Computed values

When Cr4GeS8 (F-43m) is calculated with DFT-r2SCAN, the crystallographic density Dx is 3.71 g/cm3, the energy relative to competing phases is 19 meV atom⁻¹ and the E_coh is 4.07 eV per atom.

We ran DFT-r2SCAN on Cu2FeO3 (copper iron oxide) (Cmc2_1) and found that its crystallographic density Dx is 5.57 g/cm3, its energy relative to competing phases is 142 meV atom⁻¹, its E_coh is 4.44 eV per atom and its density of states at the Fermi energy is 0.67 per eV per atom.

When BiScO2Br2 (P4mm) is calculated with r2SCAN+rVV10, the crystallographic density Dx is 6.28 g/cm3, the energy relative to competing phases is 102 meV atom⁻¹ and the E_coh is 4.67 eV per atom.

We ran r2SCAN+rVV10 on Rb3W2Br9 (rubidium tungsten bromide) (R3m) and found that its crystallographic density Dx is 5.20 g/cm3, its energy relative to competing phases is 24 meV atom⁻¹ and its E_coh is 3.52 eV per atom.

We ran r2SCAN+rVV10 on NaNi2S3 (sodium nickel sulfide) (P-3m1) and found that its crystallographic density Dx is 3.69 g/cm3, its energy relative to competing phases is 37 meV atom⁻¹ and its E_coh is 4.02 eV per atom.

When Cs2AgRhI6 (Fm-3m) is calculated with DFT-r2SCAN, the crystallographic density Dx is 5.43 g/cm3, the energy relative to competing phases is 55 meV atom⁻¹ and the E_coh is 2.60 eV per atom.

When CoReF6 (cobalt rhenium fluoride) (R-3) is calculated with r2SCAN+U, the crystallographic density Dx is 5.75 g/cm3 and the energy relative to competing phases is -33 meV atom⁻¹.

We ran r2SCAN+rVV10 on B2 C2 Ti2 W1 (P-6m2) and found that its crystallographic density Dx is 7.97 g/cm3, its E_coh is 7.23 eV per atom and its density of states at the Fermi energy is 0.45 per eV per atom.

We ran DFT-r2SCAN on F2 O4 Th1 Y2 (P-3m1) and found that its crystallographic density Dx is 6.89 g/cm3, its energy relative to competing phases is 16 meV atom⁻¹ and its E_coh is 7.22 eV per atom.

We ran DFT-r2SCAN on CsCr2F6 (Imma) and found that its crystallographic density Dx is 4.06 g/cm3, its energy relative to competing phases is 6 meV atom⁻¹, its E_coh is 4.47 eV per atom and its density of states at the Fermi energy is 0.32 per eV per atom.

We ran r2SCAN+rVV10 on Tl2LaBr5 (thallium lanthanum bromide) (Pnma) and found that its crystallographic density Dx is 6.14 g/cm3, its energy relative to competing phases is -28 meV atom⁻¹ and its E_coh is 3.70 eV per atom. In experiments on Tl2LaBr5 (Pnma), the density is 5.9 g/cm³ (single crystal, 5% Ce-doped).

When LaEuScO4 (I4mm) is calculated with DFT-r2SCAN, the crystallographic density Dx is 6.55 g/cm3, the energy relative to competing phases is 69 meV atom⁻¹ and the E_coh is 6.61 eV per atom.

We ran DFT-r2SCAN on MnVF6 (R-3) and found that its crystallographic density Dx is 3.54 g/cm3, its energy relative to competing phases is -19 meV atom⁻¹ and its E_coh is 4.73 eV per atom.

We ran DFT-r2SCAN on TmFe2O4 (thulium iron oxide) (R-3m) and found that its crystallographic density Dx is 6.79 g/cm3, its energy relative to competing phases is 45 meV atom⁻¹ and its density of states at the Fermi energy is 0.15 per eV per atom.

When Ni3Be2Sb2 (R-3m) is calculated with DFT-r2SCAN, the crystallographic density Dx is 7.00 g/cm3, the energy relative to competing phases is 64 meV atom⁻¹, the E_coh is 4.09 eV per atom and the density of states at the Fermi energy is 0.28 per eV per atom.

We ran r2SCAN+U on K2CoO3 (potassium cobalt oxide) (Cmcm) and found that its crystallographic density Dx is 2.85 g/cm3 and its energy relative to competing phases is 31 meV atom⁻¹.

When LuSiSe3 (R-3) is calculated with r2SCAN+rVV10, the crystallographic density Dx is 5.68 g/cm3, the energy relative to competing phases is 4 meV atom⁻¹ and the E_coh is 4.77 eV per atom.

We ran r2SCAN+rVV10 on Th2ZrTe7 (P21/m) (no spin) and found that its crystallographic density Dx is 7.64 g/cm3, its E_coh is 4.72 eV per atom and its density of states at the Fermi energy is 0.22 per eV per atom.

We ran DFT-PBE on SrRu2B2 (strontium ruthenium boride) (Fddd) and found that its crystallographic density Dx is 6.73 g/cm3, its energy relative to competing phases is 42 meV atom⁻¹, its E_coh is 5.80 eV per atom and its density of states at the Fermi energy is 0.50 per eV per atom.

When CaTh6Pt3 intermetallic (P6_3mc) (no spin) is calculated with DFT-r2SCAN, the crystallographic density Dx is 11.63 g/cm3, the E_coh is 6.20 eV per atom and the density of states at the Fermi energy is 1.074 per eV per atom.

We ran DFT-r2SCAN on Zr5Pb2C3 (R-3m) and found that its crystallographic density Dx is 8.59 g/cm3, its energy relative to competing phases is -20 meV atom⁻¹, its E_coh is 6.55 eV per atom and its density of states at the Fermi energy is 0.29 per eV per atom.

When CsLi2AsS4 (I-42m) is calculated with DFT-r2SCAN, the crystallographic density Dx is 2.87 g/cm3, the energy relative to competing phases is 49 meV atom⁻¹ and the E_coh is 3.27 eV per atom.

When TiRuAs (Ima2) is calculated with DFT-r2SCAN, the crystallographic density Dx is 8.36 g/cm3, the E_coh is 5.41 eV per atom and the density of states at the Fermi energy is 0.50 per eV per atom.

We ran DFT-r2SCAN on RbCr3S5 (rubidium chromium sulfide) (C2/m) and found that its crystallographic density Dx is 3.79 g/cm3, its energy relative to competing phases is -15 meV atom⁻¹ and its E_coh is 4.07 eV per atom.

We ran r2SCAN+U+rVV10 on BiMnO3 (bismuth manganese oxide) (R3m) and found that its crystallographic density Dx is 8.23 g/cm3, its energy relative to competing phases is 30 meV atom⁻¹ and its density of states at the Fermi energy is 0.12 per eV per atom. As measured, BiMnO3 (perovskite) has a density of 8.43 g/cm³ (from unit-cell volume).

We ran r2SCAN+rVV10 on AgScSe2 (silver scandium selenide) (Pnma) and found that its crystallographic density Dx is 6.02 g/cm3, its energy relative to competing phases is 22 meV atom⁻¹ and its E_coh is 4.46 eV per atom. Measurements on AgScSe2 (orthorhombic, AgErSe2 type, P212121) find a density of 5.33 g/cm³ (X-ray density).

We ran r2SCAN+U on NiVF6 (nickel vanadium fluoride) (R-3) and found that its crystallographic density Dx is 3.87 g/cm3 and its energy relative to competing phases is -20 meV atom⁻¹.

When Ca3CdPb2 intermetallic (P4/nmm) is calculated with DFT-r2SCAN, the crystallographic density Dx is 6.17 g/cm3, the energy relative to competing phases is 8 meV atom⁻¹, the E_coh is 2.76 eV per atom and the density of states at the Fermi energy is 0.35 per eV per atom.

We ran r2SCAN+rVV10 on La2CuAuSe4 (lanthanum copper gold selenide) (P2_12_12) and found that its crystallographic density Dx is 7.32 g/cm3, its energy relative to competing phases is 39 meV atom⁻¹ and its E_coh is 4.91 eV per atom.

We ran DFT-r2SCAN on B2 F7 Li1 (P-1) and found that its crystallographic density Dx is 2.24 g/cm3 and its E_coh is 5.11 eV per atom.

We ran DFT-PBE on SrCdSn intermetallic (P6_3mc) and found that its crystallographic density Dx is 5.91 g/cm3, its energy relative to competing phases is -69 meV atom⁻¹, its E_coh is 2.39 eV per atom and its density of states at the Fermi energy is 0.11 per eV per atom.

When Co3 F5 O1 (P2_1/m) is calculated with DFT-r2SCAN, the crystallographic density Dx is 4.85 g/cm3, the energy relative to competing phases is 51 meV atom⁻¹ and the E_coh is 4.39 eV per atom.